Task: estimate the RPA+ on HSE06's orbitals result for Br$_{i}$ migration in BN (zinc-blende, q=+1) (remark: this method missed its lab check).
Answer: 3D migration barrier 5.63 eV

Q: What does r2SCAN with HSE06 band edges give for interstitial H in La2Zr2O7 (Fd-3m) (in the growth that favours it most) (remark: further charges may be stable)?
A: The defect formation energy at mid-gap is 0.84 eV.

Q: What does HSE06 hybrid DFT give for the (110) face of MgCd$_4$S$_5$ (I$\bar{4}$) (half a layer of S termination above Cd, S and Cd, from the bulk band edges)?
A: The VBM depth below vacuum is 7.37 eV.

Q: What does HSE06 hybrid DFT give for the C$_{Si}$–Vac$_{Si}$ center in zinc-blende SiC (remark: C_Si–v_Si(+1) can rearrange into a lower defect; C_Si–v_Si can rearrange into a lower defect; v_Si(+1) can rearrange into a lower defect; v_Si can rearrange into a lower defect)?
A: The E$_b$ (Fermi level at the valence band maximum, > 0 is attractive) is 0.83 eV.